DFT results

amorphous hydrogenated silicon carbide (a-SiC:H) containing 42 at.% hydrogen (Si40C44H60 model), reaction Si-CH3 + CH3OH → Si-OCH3 + CH4 of one molecule with one Si-CH3 bond, at one typical 1.86 Å bond of the attacked SiC4 unit, leaving-group C attached to 3 H and 1 Si, its other bonds at 107°, 113° and 114° to this one; r²SCAN+rVV10 (remark: this method missed its lab check on reaction energies; the glass is a bond-switching model); ΔrG at 25 °C and gas partial pressures of 1 bar each, with the by-product released as a gas: -1.18 eV; ΔrG at 400 °C and gas partial pressures of 1 bar each, with the by-product released as a gas: -1.02 eV; ΔrG at 900 °C and gas partial pressures of 1 bar each, with the by-product released as a gas: -0.79 eV